At the B2GP-PLYP-D3(BJ)//ωB97X-D3(BJ) level, the gas-phase dissociative ionization e⁻ + ZnCl(Me-amd) → ZnCl + Me-amd⁺ (rearranged) + 2 e⁻ (Me-amd: N,N'-dimethylacetamidinato) (remark: not checked against measurements) shows a thermochemical threshold E_th(0 K) of 11.92 eV.